According to r²SCAN+rVV10, the band of the O-H stretch of weakly hydrogen-bonded OH bonded to Si (mixed with the O-H stretch of hydrogen-bonded OH bonded to Hf; one mode per cell) at the reacting site after the step O-HfBr3* + H2O → O-HfBr2(OH)* + HBr (earlier: HfBr4 binds at O-H and loses Br as HBr) on (101) surface of α-cristobalite SiO₂ with 4.9 Q³ silanols/nm² (1.6 nm² cell) (remark: the product may have lower forms) has a mean length of the stretching bonds of 0.971 Å, a Cartesian force constant between the bond's two atoms (along the bond) of 46.0 eV/Å², a share of the named motion in the band of 59 % and a hydrogen-bond length from H to O of 2.25 Å.
According to rev-vdW-DF2, the band of the symmetric Ru-O stretch of O bonded to C and two Ru (mixed with the skeletal bend at Ru bonded to O and 9 Ru; one mode per cell) at the reacting site after the step OMe* → H2C=O* + H* (earlier: OMe is adsorbed alone) on pristine Ru(0001) slab (1.0 nm² cell) (remark: the product may have lower forms) has a mean length of the stretching bonds of 2.138 Å.
According to GGA-PBEsol, the band of the O-H stretch of OH bonded to Hf (one mode per cell) at the reacting site before the step O-H* + MoF6 → O-MoF5* + HF on hydroxyl-terminated monoclinic HfO₂(1̄11) with 2.3 terminal and 2.3 bridged OH per nm² (1.3 nm² cell) (remark: other bonds also changed, which the equation doesn't show) has a mean length of the stretching bonds of 0.972 Å.
At the r²SCAN+rVV10 level, the band of the N-H stretch of hydrogen-bonded NH bonded to two Si (one mode per cell) at the reacting site after the step N-H* + HfBr4 → N-HfBr3* + HBr on NH₂/NH-terminated β-Si₃N₄(0001) (6.0 NH₂ nm⁻², 6.0 NH nm⁻²) (1.5 nm² cell) (remark: the product may have lower forms) shows a mean length of the stretching bonds of 1.034 Å, a Cartesian force constant between the bond's two atoms (along the bond) of 32.2 eV/Å² and a hydrogen-bond length from H to N of 1.85 Å.
According to rev-vdW-DF2, the band of the Al-O stretch of OH bonded to two Al (one mode per cell) at the reacting site after the step O-H* + SiCl4 → O-SiCl3* + HCl on hydroxylated α-Al₂O₃(0001) slab bearing 15.3 bridging OH per square nanometer of surface (1.4 nm² cell) (remark: the product may have lower forms) has a mean length of the stretching bonds of 1.816 Å.
According to rev-vdW-DF2, the band of the antisymmetric C-H stretch of CH3 bonded to Si (6 modes per cell) at the reacting site after the step N-H* + SiMe3(NMe2) → N-SiMe3* + HNMe2 on (101̄0) surface of GaN with one NH₂ group bonded to each outermost gallium and one hydrogen atom to each outermost nitrogen (1.0 nm² cell) (remark: the product may have lower forms) has a mean length of the stretching bonds of 1.103 Å.
At the GGA-PBEsol level, the band of the Ir-C stretch of CH2 bonded to C and Ir (one mode per cell) at the reacting site before the step Et* + H* → C2H6 (earlier: C2H6 dissociates at a bond to H) on pristine Ir(111) slab (1.0 nm² cell) shows a mean length of the stretching bonds of 2.119 Å.
At the GGA-PBEsol level, the band of the symmetric Mo-S stretch of SH bonded to three Mo (one mode per cell) at the reacting site after the step H2S → SH* + H* (H2S dissociates at a bond to H) on Mo(110), with half a layer of O in threefold hollows (2×1) (1.1 nm² cell) (remark: the product may have lower forms) shows a mean length of the stretching bonds of 2.476 Å.
According to rev-vdW-DF2, the band of the Ge-H stretch of GeH bonded to three Ge (one mode per cell) at the reacting site after the step SiH4(g) → SiH3* + H* (at the two atoms of one dimer (bare Ge and bare Ge)) on Ge(001)-(2×1) surface terminated with chlorine except at the reaction site (2.6 nm² cell) (remark: the product may have lower forms) has a mean length of the stretching bonds of 1.550 Å.
According to rev-vdW-DF2, the band of the Ga-O stretch of OH bonded to Ga (one mode per cell) at the reacting site before the step O-H* + O-SiH3* → (O)2SiH2* + H2 (earlier: SiH3(NiPr2) binds at O-H and loses NiPr2 as HNiPr2) on a-InGaZnO₄ surface at a coverage of 6.9 OH/nm² (1.2 nm² cell) (remark: one small patch, and a learned potential made the glass) has a mean length of the stretching bonds of 1.837 Å.
At the r²SCAN+rVV10 level, the band of the antisymmetric Al-N stretch of N bonded to three Al and Si (mixed with the Si-C stretch of CH3 bonded to Al and Si; the lower in wavenumber of 2 such; one mode per cell) at the reacting site after the step SiMe3(NMe2) → SiMe3* + NMe2* on bare AlN(101̄0) (0.9 nm² cell) (remark: the product may have lower forms) shows a mean length of the stretching bonds of 1.952 Å, a Cartesian force constant between the bond's two atoms (along the bond) of 5.4 eV/Å² and a share of the named motion in the band of 43 %.